First-principles data

1. Ba2Ir3AgSn4 (space group C222), Al substituting for Sn (site 1 of 3), 1 in 12: DFT-PBEsol density of states within about 0.4 eV of the Fermi energy 0.681 states/eV per atom
2. CaPd4Al6 (space group P-6m2), Ni substituting for Pd (9-fold site), 1 in 12: mBEEF density of states within about 0.4 eV of the Fermi energy 0.337 states/eV per atom